HSE06-D3(BJ)//r2SCAN+rVV10 predicts that the reaction OH* + PhPO3H2 → C6H6O3P* + H2O (PhPO3H2 = phenylphosphonic acid) on a-Al$_2$O$_3$ with a surface OH coverage of 7.2 per nm² (supercell area of 1.11 nm²) (remark: r2SCAN+rVV10 missed its lab check on barriers; includes a surface proton's move; one patch of a glass that a learned potential made; the slab has a lower form) has a transition-state energy relative to the adsorbed state of 0.49 eV.